DFT results

At the r²SCAN level, the (111) surface of MnPd15AsS15 in P1 shows a surface energy σ of 0.77 J/m2.
According to r²SCAN, the (114) surface of SnGeSi2 in I-42d (remark: may be polar) has a surface energy σ of 1.18 J/m2.
At the r2SCAN+rVV10 level, a (211)-oriented surface of La2InGe2 in P4/mbm shows a surface energy σ of 1.01 J/m2.
At the r2SCAN+rVV10 level, a (210)-oriented surface of Ti5Os8Sn3 in Pm-3m shows a surface energy σ of 3.19 J/m2.
At the r²SCAN level, a (103)-oriented surface of NaBe2BO4 in I-42m (remark: may be polar) shows a surface energy σ of 0.59 J/m2.
At the r²SCAN level, a (-111)-oriented surface of La5Al3Ti3O18 in P-1 shows a surface energy σ of 1.38 J/m2.
At the r²SCAN level, the (010) surface of Mn5Si in C2/m shows a surface energy σ of 1.84 J/m2.
At the r²SCAN level, a (310)-oriented surface of Ag3GeO4 in P-43n (remark: perhaps lowered by a distortion) shows a surface energy σ of 0.66 J/m2.